Calculated properties

* Sc3Co in Pnma: r2SCAN interband ε2 (0.5 eV) 52, interband ε2 (0.75 eV) 35, interband ε2 (1 eV) 25, interband ε2 (1.25 eV) 22, interband ε2 (1.5 eV) 25, interband ε2 (2 eV) 22
* Ti2Nb2VB6 in Cmmm: r2SCAN interband ε2 (0.5 eV) 60, interband ε2 (0.75 eV) 47, interband ε2 (1 eV) 38, interband ε2 (1.25 eV) 33, interband ε2 (1.5 eV) 24, interband ε2 (2 eV) 18
* Ag1 La2 O2 in I4/mmm, no. 139: r2SCAN interband ε2 (3 eV) 4.6, interband ε2 (5 eV) 3.7
* Ag6 Sb1 Zn1 in P4/mmm, no. 123: r2SCAN interband ε2 (0.5 eV) 66, interband ε2 (0.75 eV) 63, interband ε2 (1 eV) 49, interband ε2 (1.25 eV) 27, interband ε2 (1.5 eV) 17, interband ε2 (2 eV) 9.8